DFT results

r²SCAN shifted to the HSE06 gap run on orthorhombic YCrS3 [Pnma, no. 62] finished: refractive index extrapolated to infinite wavelength = 3.01, ion-clamped dielectric constant = 9.09, n at 589 nm = 3.16, optical birefringence (λ → ∞) = 0.113, birefringence at a wavelength of 589 nm = 0.114, direct-transition absorption onset at α = 1 × 10⁴ cm⁻¹ = 1.51 eV
r²SCAN+U run on monoclinic CrNbO4 [C2/m, no. 12] finished: V/N = 12.4 Å3/atom
r2SCAN meta-GGA run on orthorhombic YSc2Mg [Immm, no. 71] finished: N(E_F) = 1.29 per eV per atom
r²SCAN+rVV10 run on triclinic C13H13N5O [P-1, no. 2] finished: splitting of the top two valence bands = 0.00 eV
r2SCAN meta-GGA run on rhombohedral NiCrTe3 [R-3, no. 148] finished: saturation magnetisation μ_0M_s = 0.40 T, spin polarization of the density of states at the Fermi level = 77 %
r2SCAN meta-GGA run on orthorhombic YCo2Al5 [Immm, no. 71] finished: V/N = 16.1 Å3/atom
r²SCAN+rVV10 run on K2Hg3Ge2Te8 [C2] finished: E above hull = 20 meV/atom, crystal binding energy relative to isolated atoms = 2.53 eV per atom, calculated density = 5.75 g cm⁻³, DFT+SOC formation energy = -0.380 eV per atom
r²SCAN+rVV10 run on orthorhombic C10H8CdN6S2 [Cmce, no. 64] finished: average Bader volume of Cd = 15.0 Å³, average Bader volume of C = 10.0 Å³, average Bader volume of N = 16.0 Å³, average Bader volume of H = 5.8 Å³, average Bader volume of S = 31.7 Å³
r2SCAN meta-GGA run on triclinic Li3TcH7 [P1, no. 1] finished: E above hull = 78 meV/atom, crystal binding energy relative to isolated atoms = 2.74 eV per atom, calculated density = 2.38 g cm⁻³
r2SCAN meta-GGA run on rhombohedral MgAu3Zn3 [R-3, no. 148] finished: imaginary part of the interband dielectric function at 3 eV = 9.9, imaginary part of the interband dielectric function at 5 eV = 4.1
r2SCAN meta-GGA run on rhombohedral Ag6SnF12 [R-3, no. 148] finished: elastic modulus c11 = 75.9 GPa, elastic modulus c12 = 54.9 GPa, elastic modulus c13 = 53.6 GPa, elastic modulus c33 = 81.9 GPa, elastic modulus c44 = 8.5 GPa, elastic modulus c14 = 0.4 GPa
r2SCAN meta-GGA run on hexagonal AgZn3Al3 [P6_3/m, no. 176] finished: imaginary part of the interband dielectric function at 0.5 eV = 253, imaginary part of the interband dielectric function at 0.75 eV = 124, imaginary part of the interband dielectric function at 1 eV = 78, imaginary part of the interband dielectric function at 1.25 eV = 59, imaginary part of the interband dielectric function at 1.5 eV = 42, imaginary part of the interband dielectric function at 2 eV = 21